ordered KIn<sub>0.5</sub>Ga<sub>0.5</sub>Se<sub>0.5</sub>S<sub>1.5</sub> (C2/c) | r²SCAN | shear modulus: 14 GPa | Young's modulus: 37 GPa
Co<sub>3</sub>LiGeO<sub>8</sub> (R-3m) | r²SCAN | shear modulus: 49 GPa | Young's modulus: 122 GPa
Ni3SnGe (P-6m2) | r²SCAN | shear modulus: 64 GPa | Young's modulus: 170 GPa
Zr<sub>3</sub>Te<sub>4</sub> (P6<sub>3</sub>/m) | r2SCAN+rVV10 | shear modulus: 31 GPa | Young's modulus: 77 GPa
AlPt<sub>3</sub>Fe<sub>2</sub> (P2<sub>1</sub>/m) | r²SCAN | shear modulus: 89 GPa | Young's modulus: 235 GPa
AgCu2VTe4 (P-42m) | r²SCAN | shear modulus: 15 GPa | Young's modulus: 39 GPa
Pb2Ti3O8 (Pbam) | r²SCAN | shear modulus: 19 GPa | Young's modulus: 46 GPa
LaWN3 (R3c) | r²SCAN | shear modulus: 57 GPa | Young's modulus: 155 GPa
In<sub>3</sub>Pd<sub>2</sub> (P-3m1) | r²SCAN | shear modulus: 44 GPa | Young's modulus: 115 GPa
Ag<sub>2</sub>Pt<sub>3</sub>B (Cmcm) | r2SCAN+D4 | shear modulus: 38 GPa | Young's modulus: 108 GPa
IrCo<sub>3</sub> (C2/m) | r²SCAN | shear modulus: 69 GPa | Young's modulus: 186 GPa
V<sub>5</sub>HTe<sub>4</sub> (I4/m) | GGA-PBEsol | shear modulus: 40 GPa | Young's modulus: 99 GPa
ordered Cs<sub>0.5</sub>Na<sub>0.5</sub>LuTe<sub>2</sub> (P6<sub>3</sub>/mmc) | r2SCAN+rVV10 | shear modulus: 21 GPa | Young's modulus: 53 GPa
tetragonal HgBeTe2 (I-42d, No. 122) | r2SCAN+rVV10 | shear modulus: 25 GPa | Young's modulus: 64 GPa
Ir<sub>3</sub>TlO<sub>6</sub> (Cmcm) | r²SCAN | shear modulus: 25 GPa | Young's modulus: 68 GPa
Pt<sub>4</sub>Mn (P2/m) | r²SCAN | shear modulus: 79 GPa | Young's modulus: 212 GPa
FeGaO3 (C2/m) | r2SCAN+U | shear modulus: 73 GPa | Young's modulus: 192 GPa
PbTlTi<sub>4</sub>Hf<sub>3</sub>B<sub>12</sub> (P3m1) | r²SCAN | shear modulus: 128 GPa | Young's modulus: 301 GPa
AlBeMnMo<sub>2</sub>Nb<sub>2</sub>Si (P4/mbm) | r²SCAN | shear modulus: 124 GPa | Young's modulus: 305 GPa
thorium monoxide (Fm-3m) | r2SCAN+rVV10 | shear modulus: 86 GPa | Young's modulus: 222 GPa
GaMgLa (P-62m) | r²SCAN | shear modulus: 37 GPa | Young's modulus: 90 GPa
AlLaN<sub>2</sub> (P3<sub>1</sub>21) | r²SCAN | shear modulus: 86 GPa | Young's modulus: 217 GPa
Se<sub>2</sub>S (C2) | r2SCAN+rVV10 | shear modulus: 10 GPa | Young's modulus: 26 GPa
Hf<sub>4</sub>Sc<sub>4</sub>C<sub>7</sub> (P2/m) | r²SCAN | shear modulus: 123 GPa | Young's modulus: 298 GPa
AgPtMn<sub>2</sub> (P4/mmm) | r²SCAN | shear modulus: 72 GPa | Young's modulus: 180 GPa
CaH<sub>2</sub>S<sub>2</sub>O<sub>8</sub> (P-1) | r2SCAN+rVV10 | shear modulus: 11 GPa | Young's modulus: 28 GPa
niobium-germanium (P4<sub>2</sub>/n) | r²SCAN | shear modulus: 69 GPa | Young's modulus: 185 GPa
BaGe3 (P63/mmc) | r2SCAN+rVV10 | shear modulus: 20 GPa | Young's modulus: 51 GPa
lithium bismuthate (R3c) | r²SCAN | shear modulus: 73 GPa | Young's modulus: 178 GPa
WTi<sub>6</sub>Sc<sub>2</sub>N<sub>9</sub> (R3m) | r²SCAN | shear modulus: 182 GPa | Young's modulus: 449 GPa
Ta<sub>4</sub>TiSc<sub>3</sub>C<sub>8</sub> (C2/m) | r²SCAN | shear modulus: 205 GPa | Young's modulus: 488 GPa
ilmenite nickel titanate | r2SCAN+U | shear modulus: 92 GPa | Young's modulus: 240 GPa